DFT results

compound	space group	theory	result
Bi2CaRh	Cmcm	r²SCAN+rVV10	product of resistivity and electron mean free path along the least favourable axis 53.3 ×10⁻¹⁶ Ω m²
CaY	P4/nmm	r²SCAN	d ln μ/d ln V of the magnetic moment μ 0.58; incompressibility K 25.9 GPa
Ba3EuBr4F4	P4mm	r²SCAN+rVV10	spacing between the uppermost valence band and the next one of like spin 0.00 eV
CoPtCu	P4/nmm	r²SCAN	Cu quadrupolar coupling constant CQ (absolute value) 0.321 MHz; highest-frequency Cu NQR line 0.161 MHz
Co2MnTe6	C2/m	HSE06	calculated band-gap energy 0.00 eV
La2RuZn6	C2/m	r²SCAN	colour parameter L* 80; a* (CIELAB colour) 0.00; CIELAB yellow-blue coordinate b* 3; C*ab 3
Fe2LaNSi	Cmcm	r²SCAN	C44 82.5 GPa; C55 103 GPa; C66 85.8 GPa
LaNi6Zn6	Immm	r²SCAN	C44 24.8 GPa; C55 50.1 GPa; C66 35.3 GPa